- bare Cu2O(111), ordered monolayer of the carboxylic acid C7H6O2 (R-COOH → RCOO* + H*, R = phenyl, H* on a surface anion), 4.84 molecules per nm², 3 per cell: r²SCAN+rVV10 on rev-vdW-DF2 geometries (remark: this kind of calculation missed its lab check; such changes were mostly too negative; a non-stoichiometric surface may be more stable; not every molecule is bonded to the surface; protons moved, so the layer isn't quite the equation's product; includes a rearrangement of the surface) coating-induced vacuum level shift without band bending -1.76 eV